DFT results

formula & space group & case & method & result \\
\hline
Ni2CuAuSn8 & P4/mmm & 2 + 2 superlattice & PBEsol & formation energy -0.15 eV per atom \\
LaTeO & Cmce & - & LAK & D(E) averaged from about 0.4 eV below to about 0.4 eV above E$_{F}$ 0.147 states/eV per atom \\
YTaS4 & P2/m & - & LDA & calculated energy band gap 0.23 eV \\
GaAlSeS & - & nanosheet, two monolayers in the same orientation, selenium above sulfur & r2SCAN+D3(BJ) & bilayer binding energy 0.167 J/m² \\